Computed values

With r2SCAN with a full core hole, we obtain for an O atom (neighbours Zn at 2.00 Å (which has 4 O), In at 2.04 Å (5 O), Ga at 2.04 Å (5 O), In at 2.33 Å (5 O); 2.92 Å from the defect) at an O vacancy (charge 0; the missing O was bonded to 2 In and 2 Zn; nearest metals Zn at 1.7 Å, In at 1.9 Å, In at 2.1 Å, Zn at 2.6 Å and Zn at 3.2 Å) in amorphous InGaZnO4 generated with a cooling rate of 270 K/ps (1 eV broadening, energies calibrated against the measured ZnO peak) (remark: not checked against measurements; a learned potential made the glass) an O K-edge XAS peak cross-section (1st of 4 peaks) of 0.60 Mb, a maximum cross-section σ_max of O K-edge absorption peak 2 of 4 of 0.64 Mb, a σ_peak (O K-edge XAS, peak 3 of 4) of 0.94 Mb and an O K-edge absorption cross section at the 4th of 4 peaks of 0.42 Mb.

Calculations on a C atom (bonded to 3 H and Al; one of 2 alike) of intact adsorbed AlMe2Cl on low-cristobalite SiO2(101) with surface Si–CH3 species at an areal density of 4.9 nm⁻² (surface concentration Γ = 0.61 nm⁻²) with r2SCAN ΔSCF on r2SCAN+rVV10 geometries (remark: its lab check passed, but had no case like this) yield a C 1s BE (vs. E_vac of the adsorbate-free surface, one-point calibration to experiment) of 288.00 eV.

Calculations on a C atom (in CH3; bonded to 3 H, and to 3 Ru of the surface) of reacted ZnMe2 (split into CH3Zn (on Ru) and CH3 (on Ru)) on clean (0001) surface of ruthenium (surface concentration Γ = 0.99 nm⁻²) with r2SCAN ΔSCF on r2SCAN+rVV10 geometries (remark: its lab check passed, but had no case like this; other products may be lower) yield a binding energy of the C 1s photoemission line (zero at the Fermi level, calibrated using one measured line) of 284.08 eV.